[r2SCAN] corundum (alumina), zirconium replacing aluminum, charge state q = 0, spin S = 1/2: on-site IFC of Zr (softest axis) = 22.5 eV/Å², intermediate principal on-site spring constant k_mid of zirconium = 31.4 eV/Å², on-site force constant of Zr along the stiffest direction = 34.0 eV/Å²